DFT results

When SrTi₃Au₅ intermetallic (space group Cmcm, orthorhombic) is calculated with r2SCAN meta-GGA, the magnetization M is 0.00 μB/atom.

We ran r2SCAN meta-GGA on chalcopyrite CuBSe₂ and found that its magnetization M is 0.00 μB/atom.

We ran r2SCAN meta-GGA on Ga4Si (space group I41/a) and found that its magnetization M is 0.00 μB/atom.

When mercury manganese telluride (HgMn₄Te₄) (space group I4/mmm, tetragonal) is calculated with r2SCAN+rVV10, the magnetization M is 0.00 μB/atom.

When Ni2ScO3 (space group P21/m) is calculated with r2SCAN+U, the magnetization M is 0.00 μB/atom.

When Hf₂GeO₆ (space group Pbcn, orthorhombic) is calculated with r2SCAN meta-GGA, the magnetization M is 0.00 μB/atom.

When Ni2TeS2 (space group P4/mmm) is calculated with r2SCAN+rVV10 (remark: the magnetic order is undecided), the magnetization M is 0.09 μB/atom.

When scandium indium hafnium sulfide (ScInHfS₅) (space group R-3m, rhombohedral) is calculated with r2SCAN+rVV10, the magnetization M is 0.00 μB/atom.

When ScZnPS (space group P3m1, trigonal) is calculated with r2SCAN meta-GGA, the magnetization M is 0.00 μB/atom.

We ran r2SCAN meta-GGA on copper molybdenum oxide (Cu₃MoO₃) (space group Pmm2, orthorhombic) and found that its magnetization M is 0.00 μB/atom.

We ran r2SCAN+rVV10 on lead titanium oxide (Pb₂TiO₆) (space group P2/c, monoclinic) and found that its magnetization M is 0.00 μB/atom.

We ran r2SCAN meta-GGA on strontium chromium ruthenium oxide (Sr₂CrRuO₆) (space group R-3, rhombohedral) and found that its magnetization M is 0.00 μB/atom.

When manganese aluminum silicide (MnAlSi) (space group Pnma, orthorhombic) is calculated with r2SCAN meta-GGA, the magnetization M is 0.00 μB/atom.

We ran r2SCAN meta-GGA on CsKSrSi4 (space group P213) and found that its magnetization M is 0.00 μB/atom.

We ran r2SCAN+U on Cu5FeO4 (space group P-1) and found that its magnetization M is 0.00 μB/atom.

We ran r2SCAN meta-GGA on Ga5C4 (space group P-1) and found that its magnetization M is 0.00 μB/atom.